Computed values

Q: What does r2SCAN give for rock-salt yttrium arsenide?
A: The permittivity at 633 nm (ε1) is 8.4 and the permittivity at 633 nm (ε2) is 11.

Q: What does r²SCAN+rVV10 give for K3GdI6 in C2?
A: The net moment is 0.70 μB/atom.

Q: What does r²SCAN with spin–orbit coupling give for Na6MgO4 in P6_3mc?
A: The valence spin splitting is 0.00 meV and the conduction spin splitting is 0.00 meV.

Q: What does HSE06 give for TlNpBr5 in C2/c?
A: The calculated least direct gap is 2.57 eV.

Q: What does r2SCAN give for Sc2Pt2GaGe3 in Cm?
A: The volume is 17.4 Å³/atom.

Q: What does r2SCAN give for SrPtAl in P2_13?
A: The interband ε2 (0.5 eV) is 42, the interband ε2 (0.75 eV) is 33, the interband ε2 (1 eV) is 12, the interband ε2 (1.25 eV) is 15, the interband ε2 (1.5 eV) is 20 and the interband ε2 (2 eV) is 13.

Task: estimate the r2SCAN result for MgIrNbO6 in P4_2nm.
Answer: largest spin moment within a sphere 0.75 μB and best other order less best altermagnet -34 meV per magnetic atom

Task: estimate the r2SCAN result for RhIrZn6 in Pmm2.
Answer: unscreened plasma energy of free electrons 5.21 eV, least unscreened plasma energy over polarisations 4.15 eV, lowest plasmon 15.63 eV, plasmonic quality −ε1/ε2 at 633 nm 0.15, sunlight absorbed by an opaque piece 39 % and daylight through a 10 nm film 25 %

Task: estimate the r²SCAN+U result for CaVF6 in C2/m.
Answer: hole mass (at 27° from the normal to the bc plane) 13 m_e and hole mass (along b) 39 m_e

Task: estimate the r²SCAN+rVV10 result for FrGaSe2 in C2/c.
Answer: hole mass (at 21° from [101]) 1.4 m_e, hole mass (at 8° from [10−1]) 1.6 m_e and hole mass (along b) 17 m_e

Task: estimate the r2SCAN result for YMgAl4 in Immm (remark: metallic, and in good metals electrons carry most of the heat).
Answer: electronic thermal conductivity by Wiedemann Franz at 300 K (PBEsol) 47 W/(m K), bulk over shear modulus 1.24, longitudinal sound speed 6.79 km/s, transverse sound speed 4.23 km/s, mean sound speed 4.66 km/s, Debye temperature 512 K and minimum lattice thermal conductivity 1.2 W/(m K)

Task: estimate the r²SCAN+rVV10 result for K6HgSe4 in P6_3mc.
Answer: electrons per atom (filled shells, K 3p) 6.0, band centre from the valence band top (filled shells, K 3p) -13.50 eV, electrons per atom (filled shells, Hg 5d) 10, band centre from the valence band top (filled shells, Hg 5d) -5.90 eV, electrons per atom (filled shells, Se 4p) 5.3 and band centre from the valence band top (filled shells, Se 4p) -0.83 eV

Q: What does r2SCAN give for Co3Ga3Ge in R-3m?
A: The log moment slope with log volume is 2.15 and the hydrostatic bulk modulus is 163 GPa.

Q: What does r2SCAN give for CaPt2Zn3 in P6/mmm?
A: The nearest neighbours (Pt–Zn) is 2.55 Å and the nearest neighbours (Ca–Pt) is 3.01 Å.

Task: estimate the r2SCAN result for Y2Ir3CuP4 in P-4m2.
Answer: mean Bader charge (Y) 1.80 e, mean Bader charge (Ir) -0.80 e, mean Bader charge (Cu) 0.20 e and mean Bader charge (P) -0.35 e

Task: estimate the r²SCAN+rVV10 result for Y3InO in Ama2.
Answer: volume 25.4 Å³/atom